We ran r²SCAN on substitutional Cu on the Si site in 4H-silicon carbide (most stable geometry for each charge state) (remark: not checked against measurements) and found that its lowest eigenvalue of the elastic dipole tensor in charge state 0 (positive for lattice expansion) is 4.3 eV, its intermediate eigenvalue of the elastic dipole tensor in charge state 0 (positive for lattice expansion) is 4.3 eV and its maximum eigenvalue of the elastic dipole tensor P_ij for q = 0 (positive = expansive) is 4.6 eV.
We ran ωB97M-V/SMD//B3LYP-D4 on the aqueous cleavage of the Si-O bond of Si(OH)-O at a corner of the cube Si8O12, whose other corners bear H (a cluster model of SiO2) by H3PO4 (3 further explicit waters, etchant at 1 mol/L, associative path) (remark: this method missed its lab check) and found that its largest free energy barrier at 25 °C measured from the reactants or any preceding minimum is 81.2 kJ mol⁻¹, its common logarithm of the transition-state theory (TST) rate per bond per second in 1 molar etchant at 25 °C is -1.4 and its log_10 of the per-bond second-order Eyring rate constant (M⁻¹ s⁻¹) at 25 °C in the dilute limit is -1.4.
We ran r²SCAN on substitutional Br on the O site in monoclinic hafnium oxide (net charge +1, at the O lattice position having 3 Hf atoms 2.04 to 2.14 Å away) and found that its Bader charge on a single Hf atom at 3.4 Å from the defect centre is 2.65 e, its Bader charge on a single O atom at 3.9 Å from the defect centre is -1.34 e, its Bader charge on a single O atom at 4.1 Å from the defect centre is -1.34 e, its mean Bader charge on 2 O atoms at 4.4 Å from the defect centre is -1.33 e and its Bader charge on a single O atom at 4.5 Å from the defect centre is -1.34 e.
When the gas-phase dissociative ionization e⁻ + OsO4 → OsO3⁺ + O + 2 e⁻ is calculated with r²SCAN-D4//ωB97X-D3(BJ) (remark: not checked against measurements), the thermochemical threshold at 0 K is 15.99 eV.